## Na4H(OH)3 [Pm]
PBE results
magnetic moment: 0.00 μB/atom

## CsLiMg2Bi2 [Pmm2]
HSEsol results
magnetic moment: 0.00 μB/atom

## Ba2RuO6 [Fm-3m]
PBE results
formation energy: -1.66 eV/atom

## BaPtH6 [R-3m]
r²SCAN results
formation energy: -0.55 eV/atom